DFT results

complex of one oxygen vacancy and 2 hydrogen atoms near the a-Al2O3/a-SiO2 interface, 2.6 Å into the a-Al2O3 from interface 1 / HISS (remark: one site in one model; a nearby site is lower; a lower state of another sort isn't counted; a lower structure may be missing; the passivant doesn't stay bonded at the defect; includes a wider rearrangement of the stack; not checked against measurements) / total binding energy with respect to 2 isolated H atoms (positive = stable), with the charge state held at +2 5.62 eV / energy released on binding 2 free H atoms, for EF at mid-gap of amorphous Al2O3 5.62 eV
an O vacancy with added 2 H near the interface of amorphous SiO2 on β-Ga2O3(-201), 1.0 Å into the β-Ga2O3 from interface 1 / r2SCAN meta-GGA (remark: one site in one model; the passivant doesn't stay bonded at the defect; a nearby site is lower; a lower state of another sort isn't counted; includes a wider rearrangement of the stack; its depth differs with its charge; not checked against measurements) / binding energy (positive if bound) relative to 2 free H atoms (Fermi level at the VBM of β-Ga2O3) 9.24 eV
O vacancy with 2 added H near the a-SiO2/a-InGaZnO4 interface (model 2), 5.7 Å into the a-SiO2 from interface 2 / r2SCAN meta-GGA (remark: one site in one model; includes a wider rearrangement of the stack; the passivant doesn't stay bonded at the defect; an unsure charge correction; its depth differs with its charge; not checked against measurements) / total binding energy with respect to 2 isolated H atoms (positive = stable), Fermi level at the a-InGaZnO4 valence band edge 6.87 eV / energy released on binding 2 free H atoms, for EF at mid-gap of amorphous InGaZnO4 5.36 eV
O vacancy with 2 H atoms added near the interface between Al2SiO5 and GaN(0001), 0.8 Å from the Ga-face GaN (0001) interface (interface 1) into the amorphous Al2SiO5 / HSE06 hybrid DFT (remark: one site in one model; a lower structure may be missing; the passivant doesn't stay bonded at the defect; its depth differs with its charge; not checked against measurements) / binding energy of 2 H atoms with respect to free atoms, positive for bound, Fermi level at the GaN valence-band edge 8.57 eV
missing oxygen atom with 2 added hydrogen atoms near the Si(001)/HfO2 interface, 6.5 Å into the amorphous HfO2 from interface 1, the upper (001) face of silicon against HfO2 / HISS (remark: one site in one model; not checked against measurements) / total binding energy with respect to 2 isolated H atoms (positive = stable), with the charge state held at 0 5.96 eV / binding energy w.r.t. 2 gas-phase H atoms (positive when bound), Fermi level at the conduction band edge of Si 5.76 eV
V_O carrying 2 extra H atoms near the amorphous SiO2/orthorhombic HfO2(100) interface, offset 0.3 Å from interface no. 1 toward the interior of the orthorhombic HfO2 / HISS (remark: one site in one model; includes a wider rearrangement of the stack; the passivant doesn't stay bonded at the defect; its depth differs with its charge; not checked against measurements) / binding energy (positive if bound) relative to 2 free H atoms (Fermi level at the VBM of orthorhombic HfO2) 12.15 eV / binding energy (positive if bound) relative to 2 free H atoms (Fermi level at mid-gap of orthorhombic HfO2) 5.24 eV
missing oxygen atom with 2 added hydrogen atoms near the interface of Al2O3 with the cation-terminated In0.5Ga0.5As(001) substrate, 0.1 Å inside In0.5Ga0.5As from interface 1, the cation-terminated top In0.5Ga0.5As (001) surface capped by Al2O3 / HISS (remark: one site in one model; not checked against measurements) / total binding energy with respect to 2 isolated H atoms (positive = stable), with the charge state held at +2 5.71 eV / total binding energy with respect to 2 isolated H atoms (positive = stable), with the charge state held at +1 4.56 eV / total binding energy with respect to 2 isolated H atoms (positive = stable), with the charge state held at 0 4.22 eV / binding energy of 2 H atoms with respect to free atoms, positive for bound, Fermi level at the In0.5Ga0.5As valence-band edge 5.45 eV / energy released on binding 2 free H atoms, EF at mid-gap of In0.5Ga0.5As 4.62 eV / Eb relative to 2 isolated H atoms (Eb > 0 if bound), EF at the conduction band minimum of In0.5Ga0.5As 4.22 eV
V_O + 2H defect close to the β-Ga2O3(-201)/amorphous Al2O3 interface, 0.7 Å into the a-Al2O3 from interface 2 / HSE06 hybrid DFT (remark: one site in one model; a lower structure may be missing; not checked against measurements) / total binding energy with respect to 2 isolated H atoms (positive = stable), with the charge state held at +2 4.73 eV
an O vacancy with added 2 H near the interface of SiO2 on the polar faces of 4H-SiC, 5.0 Å into the amorphous SiO2 from interface 1, the Si face, (0001), of 4H-SiC against SiO2 / HSE06 hybrid DFT (remark: one site in one model; the passivant doesn't stay bonded at the defect; not checked against measurements) / total binding energy with respect to 2 isolated H atoms (positive = stable), with the charge state held at +2 5.95 eV / total binding energy with respect to 2 isolated H atoms (positive = stable), with the charge state held at +1 4.60 eV
a Ga vacancy with added 2 H near the interface of pseudomorphic Al0.25Ga0.75N on GaN(0001), 4.2 Å into the Al0.25Ga0.75N from interface 1, the Ga face, (0001), of GaN against Al0.25Ga0.75N / HISS (remark: one site in one model; the defect moves or rebonds away from this site; a broken-symmetry spin state; not checked against measurements) / binding energy of 2 H atoms with respect to free atoms, positive for bound, Fermi level at the GaN valence-band edge 7.18 eV
an O vacancy with added 2 H near the interface of amorphous Al2O3 on monolayer MoS2, 1.5 Å into the amorphous Al2O3 from interface 1 / HSE06+D3(BJ) (remark: one site in one model; includes a wider rearrangement of the stack; a lower structure may be missing; the passivant doesn't stay bonded at the defect; an unsure charge correction; not checked against measurements) / binding energy (positive if bound) relative to 2 free H atoms (Fermi level at the VBM of monolayer MoS2) 8.07 eV / binding energy (positive if bound) relative to 2 free H atoms (Fermi level at mid-gap of monolayer MoS2) 5.95 eV
complex of one indium vacancy and 2 hydrogen atoms near the a-HfO2/a-In2O3 interface, 3.0 Å into the a-In2O3 from interface 1 / HSE06 hybrid DFT (remark: one site in one model; includes a wider rearrangement of the stack; not checked against measurements) / total binding energy with respect to 2 isolated H atoms (positive = stable), Fermi level at the a-In2O3 conduction band edge 8.25 eV